Calculated properties

Q: What does r²SCAN give for hexagonal Mn3ScCr2O9 [P6_3cm, #185]?
A: The calculated direct band gap is 0.86 eV.

Q: What does HSE give for cubic MgHfF6 [Fm-3m, #225]?
A: The calculated direct band gap is 9.71 eV, the mass per unit volume is 4.14 g/cc and the E_hull (compound itself excluded from the hull) is -54 meV per atom.

Task: estimate the r²SCAN result for trigonal Mg3Sb2 [P-3m1, #164].
Answer: calculated direct band gap 1.78 eV

Task: estimate the HSE result for orthorhombic AgAuS [Cmcm, #63].
Answer: calculated direct band gap 1.84 eV

Q: What does HSE give for tetragonal La2TaSbO8 [I-4, #82]?
A: The calculated direct band gap is 5.32 eV, the mass per unit volume is 6.91 g/cc and the E_hull (compound itself excluded from the hull) is 34 meV per atom.

Q: What does HSE give for hexagonal Hg3BeTe2Cl4 [P6_3mc, #186]?
A: The calculated direct band gap is 4.19 eV.

Task: estimate the HSE result for monoclinic Cs2RbTe2 [C2/m, #12].
Answer: calculated direct band gap 1.74 eV

Measurements on LuTaO4 (phase not stated) find a density of 9.75 g/cm³.
Task: estimate the r2SCANh result for monoclinic LuTaO4 [P2_1, #4].
Answer: calculated direct band gap 5.13 eV, mass per unit volume 10.43 g/cc and E_hull (compound itself excluded from the hull) 60 meV per atom

Q: What does HSEsol give for trigonal BaPb2Cl6 [P-31m, #162]?
A: The calculated direct band gap is 4.43 eV, the calculated band gap with SOC is 3.83 eV, the mass per unit volume is 4.15 g/cc and the E_hull (compound itself excluded from the hull) is 62 meV per atom.

Q: What does HSE give for hexagonal HeLiBr [P6_3mc, #186]?
A: The calculated direct band gap is 7.48 eV.

Q: What does r²SCAN give for hexagonal BaFeO3 [P6_3mc, #186]?
A: The calculated direct band gap is 0.78 eV.

Q: What does r²SCAN give for tetragonal CuReO4 [I-42m, #121]?
A: The calculated direct band gap is 0.66 eV.

Task: estimate the HSE result for orthorhombic BaZrSe3 [Fddd, #70].
Answer: calculated direct band gap 2.25 eV

Task: estimate the HSE result for tetragonal ZnGaAlTe4 [I-4, #82].
Answer: calculated direct band gap 1.75 eV

Q: What does HSE give for BaCoMnOS2 [P21/m]?
A: The calculated direct band gap is 3.53 eV and the mass per unit volume is 4.23 g/cc.

Task: estimate the HSE result for monoclinic CaTiTeO6 [Pc, #7].
Answer: calculated direct band gap 3.67 eV

Task: estimate the r2SCAN+rVV10 result for tetragonal Na4SnS4 [P-42_1c, #114].
Answer: calculated direct band gap 2.61 eV

Q: What does HSE give for cubic RbTlSe [P-43m, #215]?
A: The calculated direct band gap is 2.15 eV.

Task: estimate the GGA-PBE result for monoclinic InSbO4 [P2_1/c, #14].
Answer: calculated direct band gap 0.66 eV

Q: What does r2SCANh give for orthorhombic LiBaNbSe4 [I222, #23]?
A: The calculated direct band gap is 2.26 eV and the mass per unit volume is 4.32 g/cc.

Task: estimate the GGA-PBE result for monoclinic Hg2SnF6 [C2/m, #12].
Answer: calculated direct band gap 2.70 eV

Task: estimate the r2SCAN+rVV10 result for orthorhombic CrO(OH) [Pca2_1, #29].
Answer: calculated direct band gap 2.69 eV

Task: estimate the HSEsol result for Ba2AsCl [R-3m].
Answer: calculated direct band gap 1.68 eV, mass per unit volume 4.50 g/cc and E_hull (compound itself excluded from the hull) -19 meV per atom

Q: What does r2SCAN+rVV10 give for monoclinic NaAlI4 [P2_1/c, #14]?
A: The calculated direct band gap is 4.06 eV.

Q: What does HSE give for tetragonal KNaO [P4/nmm, #129]?
A: The calculated direct band gap is 3.87 eV, the mass per unit volume is 2.64 g/cc and the E_hull (compound itself excluded from the hull) is 10 meV per atom.

Q: What does HSE give for hexagonal CsPaTe3 [P6_3/mmc, #194]?
A: The calculated direct band gap is 0.27 eV.

Task: estimate the r2SCANh result for monoclinic Li2TeO3 [Cc, #9].
Answer: calculated direct band gap 4.56 eV, mass per unit volume 4.20 g/cc and E_hull (compound itself excluded from the hull) 113 meV per atom

Task: estimate the GGA-PBE result for trigonal NaCuZnS2 [P3m1, #156].
Answer: calculated direct band gap 0.14 eV

Task: estimate the HSE result for orthorhombic Lu2Se3 [Pnma, #62].
Answer: calculated direct band gap 1.11 eV

Task: estimate the HSE result for tetragonal RbTl3S4 [P4/mcc, #124].
Answer: calculated direct band gap 2.35 eV

Task: estimate the HSE result for monoclinic Os3Sb2As4 [P2_1/c, #14].
Answer: calculated direct band gap 1.45 eV

Task: estimate the HSE result for rhombohedral TlYS2 [R-3m, #166].
Answer: calculated direct band gap 3.25 eV